Simulation summary

cleavage of the Sn–O bond by H2SO4 in water for the Sn(OH)3-OSn(OH)3 cluster model of SnO2, explicit solvation by 3 extra waters, 1 molar etchant in preassociated form, bond from metal to entering group formed first | ωB97M-V/C-PCM//B3LYP-D4 (remark: this method missed its lab check; includes the metal's uptake of water; the metal may hold too few waters; forms with a further bridge, which can be much lower, were left out) | ΔG_TS1 relative to the sum of the isolated reactants (Sn–O bond making, T = 25 °C): -93.2 kJ mol⁻¹ | relative Gibbs energy of the post-reaction complex (25 °C, separated reactants as zero): -112.0 kJ mol⁻¹
the aqueous cleavage of the W-O bond of WO2(OH)-OWO2OH (a cluster model of WO3) by H2O2 (keeping its O-O bond), 3 further explicit waters, etchant at 1 mol/L, a path on which the metal first binds the new group | ωB97M-V/C-PCM//B3LYP-D4 (remark: this method missed its lab check; includes the metal's uptake of water; the metal may hold too few waters; forms with a further bridge, which can be much lower, were left out) | ΔG_TS1 relative to the sum of the isolated reactants (W–O bond making, T = 25 °C): -49.0 kJ mol⁻¹ | relative Gibbs energy of intermediate 1 (bond intact, new group other than H2O on the metal center, 25 °C, separated reactants = 0): -74.6 kJ mol⁻¹ | G_rel of the 2nd TS (H transfer, 25 °C, reference: reactants at infinite separation): -40.2 kJ mol⁻¹ | Gibbs free energy of the second intermediate (bond intact, new non-water ligand on the metal) relative to the separated reactants at 25 °C: -77.4 kJ mol⁻¹ | Gibbs free energy change from the isolated reactants to the third transition state (coupled W-O cleavage and H transfer) at 25 °C: -41.1 kJ mol⁻¹
Ge–Si bond oxidation in GeH2(OH)-SiH3 (SiGe model cluster) by aqueous ClO⁻, stepwise oxidative pathway, 1 M etchant, 3 added explicit waters | PBE0-D3(BJ)/SMD//B3LYP-D4 (remark: this method missed its lab check; no saddle was found, so a constrained structure stands in for it) | ΔG_TS1 relative to the sum of the isolated reactants (Ge–O bond making, T = 25 °C): 38.5 kJ mol⁻¹
the aqueous oxidation of the Ge-S bond of GeH2(OH)-SGeH3 (a cluster model of GeS2) by H2O2, 3 further explicit waters, etchant at 1 mol/L, multistep oxidation | ωB97M-V/C-PCM//B3LYP-D4 (remark: this method missed its lab check; probably too high, as this functional overestimates saddles with a long O-O bond) | Gibbs energy of TS-1 relative to the free reactants, S-O forms and O-O breaks, at 25 °C: 154.4 kJ mol⁻¹
cleavage of Si-O in Si(CH2NH2)(OH)2-OSiH3(aq) under acid hydrolysis by H3O⁺, cluster model of a low-k dielectric film or silane monolayer, explicit solvation by 3 further H2O, 1 mol dm⁻³ etchant, by an associative mechanism | LC-ωPBE-D3(BJ)/SMD//B3LYP-D4 (remark: this method missed its lab check; in ωB97M-V/SMD it lies below a neighboring minimum, so is no barrier from that side) | free energy of TS1 with respect to the isolated reactants at 25 °C (Si–O formation with 2 H transfers): 21.0 kJ mol⁻¹ | ΔG(TS2, Si–O cleavage + H transfer) vs. separated reactants at 25 °C: 24.1 kJ mol⁻¹
the aqueous oxidation of the Si-As bond of SiH2(OH)-AsH2 (a cluster model of arsenic-doped silicon) by H2O2 with HCl, 3 further explicit waters, etchant at 1 mol/L, its parts already together, multistep oxidation | PBE0-D3(BJ)/SMD//B3LYP-D4 (remark: this method missed its lab check; no saddle was found, so a constrained structure stands in for it) | ΔG_TS1 relative to the sum of the isolated reactants (Si–O bond making, T = 25 °C): 49.7 kJ mol⁻¹
cleavage of the Si–H bond in SiH(SiH3)F-H (Si cluster model) by aqueous HF2⁻, explicit solvation by 3 further H2O, 1 mol dm⁻³ etchant, by an associative mechanism | LC-ωPBE-D3(BJ)/SMD//B3LYP-D4 (remark: this method missed its lab check; no saddle was found, so a constrained structure stands in for it) | ΔG_TS1 relative to the sum of the isolated reactants (Si–F bond making, T = 25 °C): 31.0 kJ mol⁻¹
aqueous cleavage of the Si-O bond of Si(OH)3-OH by acetic acid, explicit solvation by 3 further H2O, 1 mol dm⁻³ etchant, by an associative mechanism | ωB97M-V/C-PCM//B3LYP-D4 (remark: this method missed its lab check; no saddle was found, so a constrained structure stands in for it) | ΔG_TS1 relative to the sum of the isolated reactants (Si–O bond making, T = 25 °C): 76.5 kJ mol⁻¹
wet-chemical Si-H bond oxidation by aqueous H2O2 in a SiH(SiH3)(OH)-H cluster representing silicon, stepwise oxidative pathway, 1 M etchant, 3 added explicit waters | PBE0-D3(BJ)/SMD//B3LYP-D4 (remark: this method missed its lab check; in ωB97M-V/SMD it lies below a neighboring minimum, so is no barrier from that side) | Gibbs free energy difference ΔG at 25 °C of transition state 1 (Si-O formation accompanied by H transfer) with respect to the sum of the isolated reactants: 65.0 kJ mol⁻¹
the aqueous cleavage of the Si-H bond of SiH(GeH3)(OH)-H (a cluster model of SiGe) by F⁻, 3 further explicit waters, etchant at 1 mol/L, associative path | r2SCAN-D4/SMD//B3LYP-D4 (remark: this method missed its lab check; no saddle was found, so a constrained structure stands in for it) | ΔG_TS1 relative to the sum of the isolated reactants (Si–F bond making, T = 25 °C): 44.4 kJ mol⁻¹ | ΔG of TS2 vs. separated reactants (Si–H cleavage, 25 °C): 70.1 kJ mol⁻¹
aqueous cleavage of the Ge-Si bond of GeH-Si at a corner of a ten-atom cage cut from silicon and capped with H, as on a (111) face, with Si elsewhere (a cluster model of SiGe) by OH⁻, adduct-free direct pathway, 1 M etchant, 3 added explicit waters | LC-ωPBE-D3(BJ)/SMD//B3LYP-D4 (remark: this method missed its lab check) | Gibbs free energy change from the isolated reactants to the first transition state, where the germanium–oxygen bond forms and the germanium–silicon bond breaks, at 25 °C: 127.3 kJ mol⁻¹
cleavage of the Ge–O bond by H3PO4 in water for the Ge(OGeH3)(OH)2-OGeH3 cluster model of GeO2, explicit solvation by 3 further H2O, 1 mol dm⁻³ etchant, by an associative mechanism | PBE0-D3(BJ)/SMD//B3LYP-D4 (remark: this method missed its lab check; in ωB97M-V/SMD it lies below a neighboring minimum, so is no barrier from that side) | Gibbs free energy difference ΔG at 25 °C of transition state 1 (Ge-O formation accompanied by H transfer) with respect to the sum of the isolated reactants: 19.4 kJ mol⁻¹
H3O⁺-promoted hydrolysis of the Si–N bond of the Si3N4 model cluster Si(NHSiH3)(OH)2-NHSiH3 in water, explicit solvation by 3 further H2O, 1 mol dm⁻³ etchant, by an associative mechanism | ωB97M-V/SMD//B3LYP-D4 (remark: this method missed its lab check) | ΔG_TS1 relative to the sum of the isolated reactants (Si–O bond making, T = 25 °C): 43.1 kJ mol⁻¹ | relative Gibbs energy of intermediate 3 (adduct, 25 °C, separated reactants = 0): 46.5 kJ mol⁻¹ | Gibbs free energy of the fourth intermediate (adduct) relative to the separated reactants at 25 °C: -6.7 kJ mol⁻¹
H2O2/F⁻ oxidation of the Si-Si bond in the silicon cluster model SiH2(OH)-SiH3, in water, nonconcerted oxidation, 3 additional explicit H₂O, 1 M preformed etchant complex | DLPNO-CCSD(T)/CBS//B3LYP-D4 plus ωB97M-V/SMD solvation (remark: this method missed its lab check; the vibrations don't confirm a saddle) | Gibbs free energy difference ΔG at 25 °C of transition state 1 (Si-O formation accompanied by H transfer) with respect to the sum of the isolated reactants: 57.4 kJ mol⁻¹
the aqueous oxidation of the Si-H bond of SiH(SiH3)F-H (a cluster model of silicon) by H2O2, 3 further explicit waters, etchant at 1 mol/L, multistep oxidation | ωB97M-V/C-PCM//B3LYP-D4 (remark: this method missed its lab check; in ωB97M-V/SMD it lies below a neighboring minimum, so is no barrier from that side) | Gibbs free energy difference ΔG at 25 °C of transition state 1 (Si-O formation accompanied by H transfer) with respect to the sum of the isolated reactants: 46.5 kJ mol⁻¹
aqueous-phase Si–N bond cleavage by H2O, assisted by H3PO4, at the SiF2-NH linkage of the ring SiF2NH(SiH2NH)2 (cluster model of silicon nitride), explicit solvation by 3 further H2O, 1 mol dm⁻³ etchant, by an associative mechanism | PBE0-D3(BJ)/SMD//B3LYP-D4 (remark: this method missed its lab check; the vibrations don't confirm a saddle) | ΔG_TS1 relative to the sum of the isolated reactants (Si–O bond making, T = 25 °C): 44.6 kJ mol⁻¹
silicon oxidation by aqueous H2SO5 in the cluster approximation (Si-Si bond of SiHF2-SiH3), nonconcerted oxidation, 3 additional explicit H₂O, 1 M preformed etchant complex | LC-ωPBE-D3(BJ)/SMD//B3LYP-D4 (remark: this method missed its lab check; in ωB97M-V/SMD it lies below a neighboring minimum, so is no barrier from that side) | Gibbs free energy difference ΔG at 25 °C of transition state 1 (Si-O formation accompanied by H transfer) with respect to the sum of the isolated reactants: 43.2 kJ mol⁻¹
water attack on the Si-O bond of SiH3-OH, assisted by H3PO4, in aqueous solution, explicit solvation by 3 further H2O, 1 mol dm⁻³ etchant, by an associative mechanism | ωB97M-V/SMD//B3LYP-D4 (remark: this method missed its lab check; in ωB97M-V/SMD it lies below a neighboring minimum, so is no barrier from that side) | Gibbs free energy difference ΔG at 25 °C of transition state 1 (Si-O formation accompanied by H transfer) with respect to the sum of the isolated reactants: 49.4 kJ mol⁻¹ | ΔG(TS2, Si–O cleavage + H transfer) vs. separated reactants at 25 °C: 51.7 kJ mol⁻¹
aqueous peroxyacetic-acid oxidation of the Si-C bond in the SiC-or-SiCO model cluster Si(OH)F2-CH2SiH3, stepwise oxidative pathway, 1 M etchant, 3 added explicit waters | ωB97M-V/C-PCM//B3LYP-D4 (remark: this method missed its lab check; in ωB97M-V/SMD it lies below a neighboring minimum, so is no barrier from that side) | Gibbs free energy difference ΔG at 25 °C of transition state 1 (Si-O formation accompanied by H transfer) with respect to the sum of the isolated reactants: 61.7 kJ mol⁻¹
the aqueous cleavage of the Ge-Ge bond of GeH2(OH)-GeH3 (a cluster model of germanium) by water (helped by NH3), 3 further explicit waters, etchant at 1 mol/L, associative path | r2SCAN-D4/SMD//B3LYP-D4 (remark: this method missed its lab check; in ωB97M-V/SMD it lies below a neighboring minimum, so is no barrier from that side) | Gibbs free energy difference ΔG at 25 °C of transition state 1 (Ge-O formation accompanied by H transfer) with respect to the sum of the isolated reactants: 38.7 kJ mol⁻¹
Si-O bond breaking by acid hydrolysis (H3O⁺, aqueous) in the Si(CH3)(OH)2-OH cluster model of a low-dielectric-constant organosilicate, explicit solvation by 3 further H2O, 1 mol dm⁻³ etchant, by an associative mechanism | r2SCAN-D4/SMD//B3LYP-D4 (remark: this method missed its lab check; in ωB97M-V/SMD it lies below a neighboring minimum, so is no barrier from that side; probably too high, as the hydronium must stay beside the bond) | Gibbs free energy difference ΔG at 25 °C of transition state 1 (Si-O formation accompanied by H transfer) with respect to the sum of the isolated reactants: 68.0 kJ mol⁻¹ | ΔG(TS2, Si–O cleavage + H transfer) vs. separated reactants at 25 °C: 65.6 kJ mol⁻¹
combined attack of H3PO4 and H3O⁺ on a Si(CH3)2(NH2)-NHSiH3 cluster representing SiCN with Si–N bond rupture in aqueous medium, 3 additional explicit water molecules, 1 M preassociated etchant, associative pathway | ωB97M-V/SMD//B3LYP-D4 (remark: this method missed its lab check; the vibrations don't confirm a saddle) | ΔG_TS1 relative to the sum of the isolated reactants (Si–O bond making, T = 25 °C): -17.1 kJ mol⁻¹
Si-Si bond cleavage in SiH(SiH3)F-SiH3 (a cluster model of silicon) by OH⁻ in aqueous solution, explicit solvation by 3 further H2O, 1 mol dm⁻³ etchant, by an associative mechanism | DLPNO-CCSD(T)/CBS//B3LYP-D4 plus ωB97M-V/SMD solvation (remark: this method missed its lab check) | free energy of TS1 with respect to the isolated reactants at 25 °C (Si–O formation with 2 H transfers): 39.2 kJ mol⁻¹
cleavage of the Ge–Ge bond in the Ge cluster model Ge(OH)F2-GeH3 by aqueous HF2⁻, explicit solvation by 3 further H2O, 1 mol dm⁻³ etchant, by an associative mechanism | r2SCAN-D4/SMD//B3LYP-D4 (remark: this method missed its lab check; no saddle was found, so a constrained structure stands in for it) | ΔG_TS1 relative to the sum of the isolated reactants (Ge–F bond making, T = 25 °C): 21.5 kJ mol⁻¹
the aqueous cleavage of the Ge-H bond of Ge(GeH3)3-H (a cluster model of germanium) by OH⁻ with N(CH3)4⁺, 3 further explicit waters, etchant at 1 mol/L, its parts already together, direct path with no adduct | r2SCAN-D4/SMD//B3LYP-D4 (remark: this method missed its lab check; no saddle was found, so a constrained structure stands in for it; in ωB97M-V/SMD it lies below a neighboring minimum, so is no barrier from that side) | Gibbs free energy change from the isolated reactants to the first transition state, where the germanium–oxygen bond forms and the germanium–hydrogen bond breaks, at 25 °C: 114.9 kJ mol⁻¹
the aqueous cleavage of the Si-Si bond of SiF3-SiH2CH3 (a cluster model of carbon-doped silicon) by OH⁻, 3 further explicit waters, etchant at 1 mol/L, associative path | DLPNO-CCSD(T)/CBS//B3LYP-D4 plus ωB97M-V/SMD solvation (remark: this method missed its lab check) | free energy of TS1 with respect to the isolated reactants at 25 °C (Si–O formation with 2 H transfers): 44.2 kJ mol⁻¹ | ΔG for forming the first intermediate, an adduct, from the separate reactants at 25 °C: -57.2 kJ mol⁻¹ | Gibbs free energy ΔG at 25 °C of the second transition state, in which the Si–Si bond breaks, referenced to infinitely separated reactants: 40.5 kJ mol⁻¹ | G_rel of intermediate 2 after bond scission and attachment of a new group to the center (25 °C, reference: separated reactants): 24.9 kJ mol⁻¹ | free energy at 25 °C of the third activated complex (2 hydrogen transfers) with the separated reactants taken as zero: 33.3 kJ mol⁻¹ | relative Gibbs energy of the post-reaction complex (25 °C, separated reactants as zero): -174.1 kJ mol⁻¹
Si etch reaction in which OH⁻(aq) accompanied by N(CH3)4⁺(aq) cleaves the Si-Si bond of the model cluster SiH2F-SiH3, 3 additional explicit water molecules, 1 M preassociated etchant, associative pathway | LC-ωPBE-D3(BJ)/SMD//B3LYP-D4 (remark: this method missed its lab check; no saddle was found, so a constrained structure stands in for it; in ωB97M-V/SMD it lies below a neighboring minimum, so is no barrier from that side) | ΔG_TS1 relative to the sum of the isolated reactants (Si–O bond making, T = 25 °C): 23.7 kJ mol⁻¹
H3O⁺-promoted hydrolysis of the Ge–O bond of the SiGe oxide model cluster Ge(OH)3-OSiH3 in water, associative path, 1 extra explicit water, 1 M etchant | ωB97M-V/SMD//B3LYP-D4 (remark: this method missed its lab check; in ωB97M-V/SMD it lies below a neighboring minimum, so is no barrier from that side; with so few waters the separated reactants lie too high, so the etchant seems too reactive) | Gibbs free energy difference ΔG at 25 °C of transition state 1 (Ge-O formation accompanied by H transfer) with respect to the sum of the isolated reactants: 49.0 kJ mol⁻¹ | G_rel of the 2nd TS (H transfer, 25 °C, reference: reactants at infinite separation): 47.2 kJ mol⁻¹
the aqueous cleavage of the W-O bond of WO2(OH)-OWO2OH (a cluster model of WO3) by HF2⁻, 1 further explicit water, etchant at 1 mol/L, a path on which the metal first binds the new group | LC-ωPBE-D3(BJ)/SMD//B3LYP-D4 (remark: this method missed its lab check; the vibrations don't confirm a saddle; includes the metal's uptake of water; the metal may hold too few waters; with so few waters the separated reactants lie too high, so the etchant seems too reactive; forms with a further bridge, which can be much lower, were left out) | Gibbs free energy difference ΔG at 25 °C of transition state 1 (W-F formation accompanied by H transfer) with respect to the sum of the isolated reactants: -0.7 kJ mol⁻¹
aqueous Si-Ge scission with F⁻ as the etching species (SiH2(OH)-GeH3 cluster for SiGe), explicit solvation by 3 further H2O, 1 mol dm⁻³ etchant, by an associative mechanism | ωB97M-V/SMD//B3LYP-D4 (remark: this method missed its lab check; no saddle was found, so a constrained structure stands in for it) | ΔG_TS1 relative to the sum of the isolated reactants (Si–F bond making, T = 25 °C): 31.6 kJ mol⁻¹
the aqueous cleavage of the Si-O bond of Si-OH at a corner of the cube Si8O12, whose other corners bear H (a cluster model of SiO2) by HF, 3 further explicit waters, etchant at 1 mol/L, associative path | r2SCAN-D4/SMD//B3LYP-D4 (remark: this method missed its lab check) | free energy of TS1 with respect to the isolated reactants at 25 °C (Si–F formation with 2 H transfers): 50.8 kJ mol⁻¹ | ΔG for forming the first intermediate, an adduct, from the separate reactants at 25 °C: 50.0 kJ mol⁻¹ | free energy at 25 °C of the second activated complex (2 hydrogen transfers) relative to the sum of the individual reactant free energies: 53.2 kJ mol⁻¹ | free energy of intermediate 2 (an adduct) with respect to the isolated reactants at 25 °C: 45.8 kJ mol⁻¹ | relative Gibbs energy of the post-reaction complex (25 °C, separated reactants as zero): 20.0 kJ mol⁻¹
silicon oxidation by aqueous H2O2 in the cluster approximation (Si-Si bond of Si(OH)3-SiH(SiH3)2), stepwise oxidative pathway, 1 M etchant, 3 added explicit waters | LC-ωPBE-D3(BJ)/SMD//B3LYP-D4 (remark: this method missed its lab check; in ωB97M-V/SMD it lies below a neighboring minimum, so is no barrier from that side) | Gibbs free energy difference ΔG at 25 °C of transition state 1 (Si-O formation accompanied by H transfer) with respect to the sum of the isolated reactants: 75.6 kJ mol⁻¹